Crystal; Case; Theory; Result
gaseous MgCp(NCO)⁺; doublet, cation of: (cyclopentadienyl)(isocyanato)magnesium; ωB97X-D3(BJ); "net atomic charge of magnesium in the Hirshfeld scheme 0.76 e; Cp ligand charge (Hirshfeld) 0.62 e; Hirshfeld charge on the isocyanato ligand -0.38 e; Hirshfeld spin population on the Mg atom 0.06; Hirshfeld spin population on the Cp ligand 0.93; Hirshfeld spin population on the isocyanato ligand 0.01"
gaseous Mg(CF3)2⁻; doublet, anion of: bis(trifluoromethyl)magnesium; ωB97X-D3(BJ); "net atomic charge of magnesium in the Hirshfeld scheme 0.12 e; Hirshfeld charge on each trifluoromethyl ligand -0.56 e; Hirshfeld spin population on the Mg atom 0.85; Hirshfeld spin population on each trifluoromethyl ligand 0.08"
gaseous Mg(thd)2⁻; doublet, anion of: bis(2,2,6,6-tetramethyl-3,5-heptanedionato)magnesium; ωB97X-D3(BJ); "net atomic charge of magnesium in the Hirshfeld scheme 0.57 e; least positive Hirshfeld charge on one 2,2,6,6-tetramethyl-3,5-heptanedionato ligand -1.16 e; most positive Hirshfeld charge on one 2,2,6,6-tetramethyl-3,5-heptanedionato ligand -0.40 e; Hirshfeld spin population on the Mg atom 0.02; lowest Hirshfeld spin population on one 2,2,6,6-tetramethyl-3,5-heptanedionato ligand 0.00; highest Hirshfeld spin population on one 2,2,6,6-tetramethyl-3,5-heptanedionato ligand 0.97"
gaseous MgF2; name: magnesium difluoride; ωB97X-D3(BJ); "net atomic charge of magnesium in the Hirshfeld scheme 0.88 e; charge on each fluorine atom by Hirshfeld partitioning -0.44 e"
gaseous MgF2⁺; doublet, cation of: magnesium difluoride; ωB97X-D3(BJ); "net atomic charge of magnesium in the Hirshfeld scheme 1.25 e; charge on each fluorine atom by Hirshfeld partitioning -0.12 e; Hirshfeld spin population on the Mg atom -0.01; Hirshfeld spin density on each fluorine atom 0.50"
gaseous MgCl⁺; singlet, cation of: magnesium monochloride; ωB97X-D3(BJ); "net atomic charge of magnesium in the Hirshfeld scheme 1.21 e; net atomic charge of chlorine in the Hirshfeld scheme -0.21 e"
gaseous MgEt(NH2)⁺; doublet, cation of: amido(ethyl)magnesium; ωB97X-D3(BJ); "net atomic charge of magnesium in the Hirshfeld scheme 0.85 e; Hirshfeld charge of the ethyl ligand 0.40 e; Hirshfeld charge on the NH2 ligand -0.26 e; Hirshfeld spin population on the Mg atom 0.12; net Hirshfeld spin population (α − β) on CH2CH3 0.86; Hirshfeld spin population of the amido group 0.02"
gaseous Mg(NH2)(OtBu)⁺; doublet, rearranged, cation of: amido(tert-butoxo)magnesium; ωB97X-D3(BJ); "net atomic charge of magnesium in the Hirshfeld scheme 0.81 e; Hirshfeld spin population on the Mg atom 0.03"
gaseous MgBr⁻; singlet, anion of: magnesium monobromide; ωB97X-D3(BJ); "net atomic charge of magnesium in the Hirshfeld scheme -0.42 e; net atomic charge of bromine in the Hirshfeld scheme -0.58 e"
gaseous MgH⁻; singlet, anion of: magnesium monohydride; ωB97X-D3(BJ); "net atomic charge of magnesium in the Hirshfeld scheme -0.62 e; net atomic charge of hydrogen in the Hirshfeld scheme -0.38 e"
gaseous MgCpBr; name: bromo(cyclopentadienyl)magnesium; ωB97X-D3(BJ); "net atomic charge of magnesium in the Hirshfeld scheme 0.57 e; Cp ligand charge (Hirshfeld) -0.21 e; net atomic charge of bromine in the Hirshfeld scheme -0.36 e"
gaseous MgFCl; name: chlorofluoromagnesium; ωB97X-D3(BJ); "net atomic charge of magnesium in the Hirshfeld scheme 0.79 e; net atomic charge of fluorine in the Hirshfeld scheme -0.44 e; net atomic charge of chlorine in the Hirshfeld scheme -0.35 e"
gaseous MgI(OH)⁺; doublet, cation of: hydroxoiodomagnesium; ωB97X-D3(BJ); "net atomic charge of magnesium in the Hirshfeld scheme 0.88 e; net atomic charge of iodine in the Hirshfeld scheme 0.45 e; Hirshfeld (stockholder) charge of coordinated OH -0.33 e; Hirshfeld spin population on the Mg atom 0.03; Hirshfeld spin population on the I atom 0.97; integrated spin density on the OH ligand (Hirshfeld partitioning) 0.00"
gaseous Mg(OEt)2⁻; doublet, anion of: diethoxomagnesium; ωB97X-D3(BJ); "net atomic charge of magnesium in the Hirshfeld scheme 0.11 e; Hirshfeld charge on each ethoxo ligand -0.55 e; Hirshfeld spin population on the Mg atom 0.88; lowest Hirshfeld spin population on one ethoxo ligand 0.04; highest Hirshfeld spin population on one ethoxo ligand 0.08"
gaseous Mg(NMe2)2⁻; doublet, anion of: bis(dimethylamido)magnesium; ωB97X-D3(BJ); "net atomic charge of magnesium in the Hirshfeld scheme 0.10 e; net charge on each dimethylamido ligand from Hirshfeld population analysis -0.55 e; Hirshfeld spin population on the Mg atom 0.82; Hirshfeld spin on each dimethylamide ligand 0.09"
gaseous Mg(CF3)Cl; name: chloro(trifluoromethyl)magnesium; ωB97X-D3(BJ); "net atomic charge of magnesium in the Hirshfeld scheme 0.74 e; total Hirshfeld charge of the CF₃ fragment -0.39 e; net atomic charge of chlorine in the Hirshfeld scheme -0.35 e"